First-principles data

When HfPtCuIn in F-43m is calculated with r2SCAN, the near-Fermi-level density of states (DOS, window half-width ≈ 0.2 eV) is 0.338 states/eV per atom, the mean Fermi velocity ⟨vF⟩ is 4.896 10⁵ m/s, the G_VRH is 41.27 GPa, the VRH-averaged elastic modulus E is 114.3 GPa, the C11 is 184.0 GPa and the C12 is 154.6 GPa.

We ran optPBE-vdW on SrCaCd₂ in Fm-3m and found that its near-Fermi-level density of states (DOS, window half-width ≈ 0.2 eV) is 0.718 states/eV per atom and its mean Fermi velocity ⟨vF⟩ is 5.840 10⁵ m/s.

When La2CuGaSb in P4/mmm is calculated with HSE06, the near-Fermi-level density of states (DOS, window half-width ≈ 0.2 eV) is 0.515 states/eV per atom.

When AgNiSn in P4₂/mmc is calculated with AM05, the near-Fermi-level density of states (DOS, window half-width ≈ 0.2 eV) is 0.458 states/eV per atom.

We ran PBEsol on TaZnBi in I4/mmm and found that its near-Fermi-level density of states (DOS, window half-width ≈ 0.2 eV) is 0.331 states/eV per atom, its G_VRH is 35.77 GPa, its VRH-averaged elastic modulus E is 94.57 GPa, its C11 is 131.7 GPa, its C12 is 103.2 GPa and its C13 is 61.44 GPa.

We ran r²SCAN+SOC on Ba2TaSnO6 in P4/mmm (+0.75% uniaxial strain along [110]) and found that its near-Fermi-level density of states (DOS, window half-width ≈ 0.2 eV) is 0.102 states/eV per atom, its E_strain is 0.560 meV per atom and its σ_uniaxial (tensile > 0) is 1.646 GPa.

When BaCaGa in P4/nmm is calculated with PBEsol, the near-Fermi-level density of states (DOS, window half-width ≈ 0.2 eV) is 0.658 states/eV per atom, the G_VRH is 12.09 GPa, the VRH-averaged elastic modulus E is 30.62 GPa, the C11 is 40.40 GPa, the C12 is 18.81 GPa and the C13 is 13.68 GPa.

We ran LDA on W₃Mn in Cmmm and found that its near-Fermi-level density of states (DOS, window half-width ≈ 0.2 eV) is 0.746 states/eV per atom, its mean Fermi velocity ⟨vF⟩ is 4.295 10⁵ m/s, its spin polarization ratio near the Fermi energy is 34.82 % and its maximum spin magnetic moment on a single atom is 1.611 μB.

When Zr2SiN in R-3m (on the lattice of Zr2AlN) is calculated with LDA, the near-Fermi-level density of states (DOS, window half-width ≈ 0.2 eV) is 0.435 states/eV per atom and the mean Fermi velocity ⟨vF⟩ is 5.991 10⁵ m/s.

We ran LDA on PdSn2 in Fm-3m and found that its near-Fermi-level density of states (DOS, window half-width ≈ 0.2 eV) is 0.370 states/eV per atom, its mean Fermi velocity ⟨vF⟩ is 9.754 10⁵ m/s, its G_VRH is 23.91 GPa, its VRH-averaged elastic modulus E is 66.52 GPa, its C11 is 138.3 GPa and its C12 is 83.73 GPa.

When SrCu2Si2 in I4/mmm is calculated with LDA, the near-Fermi-level density of states (DOS, window half-width ≈ 0.2 eV) is 0.325 states/eV per atom.

We ran r²SCAN-L on TiRu₃ in Pm-3m and found that its near-Fermi-level density of states (DOS, window half-width ≈ 0.2 eV) is 1.177 states/eV per atom and its mean Fermi velocity ⟨vF⟩ is 4.279 10⁵ m/s.

We ran WC on Sc4ZrC4 in I4/m and found that its near-Fermi-level density of states (DOS, window half-width ≈ 0.2 eV) is 0.675 states/eV per atom.

We ran r²SCAN-L on MoTa₂VC₂ in Pm and found that its near-Fermi-level density of states (DOS, window half-width ≈ 0.2 eV) is 0.449 states/eV per atom.

When Tl4SbAsBi2 in I-4 is calculated with r2SCAN, the near-Fermi-level density of states (DOS, window half-width ≈ 0.2 eV) is 0.145 states/eV per atom.

We ran r2SCAN on ZrAuAl in P-6m2 and found that its near-Fermi-level density of states (DOS, window half-width ≈ 0.2 eV) is 0.526 states/eV per atom, its mean Fermi velocity ⟨vF⟩ is 4.658 10⁵ m/s, its Drude ħω_p (rms average over x, y and z) is 4.268 eV, its bare in-plane plasma frequency ωp,ab is 3.711 eV, its ωp ∥ c is 5.207 eV and its orientationally averaged ρλ figure of merit is 14.35 10⁻¹⁶ Ω m².